Calculated properties

Within r²SCAN, rhombohedral Y4Rh2Cu (space group #166) is found to have an Im ε_inter at ħω = 0.5 eV of 47, an Im ε_inter at ħω = 0.75 eV of 31, an Im ε_inter at ħω = 1 eV of 24, an Im ε_inter at ħω = 1.25 eV of 21, an Im ε_inter at ħω = 1.5 eV of 19 and an Im ε_inter at ħω = 2 eV of 12.

CaAuZn11 (space group C2/m) was studied in r²SCAN, where its Im ε_inter at ħω = 3 eV equals 12 and its Im ε_inter at ħω = 5 eV equals 3.9.

Within r²SCAN, orthorhombic Sr2RhPtSn4 (space group #38) is found to have an Im ε_inter at ħω = 3 eV of 12 and an Im ε_inter at ħω = 5 eV of 6.9.

Within r²SCAN, tetragonal Zr3C2N (space group #139) is found to have an Im ε_inter at ħω = 0.5 eV of 9.4, an Im ε_inter at ħω = 0.75 eV of 7.8, an Im ε_inter at ħω = 1 eV of 6.4, an Im ε_inter at ħω = 1.25 eV of 5.8, an Im ε_inter at ħω = 1.5 eV of 5.7 and an Im ε_inter at ħω = 2 eV of 6.7.